DFT results

Mn-Pd-Ag-Au compound Mn2Pd3Ag4Au2 [C2/m, no. 12]; WC (remark: doubtful: it includes the strain energy of another functional's geometry); E_mix (ref. Mn2Pd3Au6 and Mn2Pd3Ag6, both C2/m): -19.54 meV per atom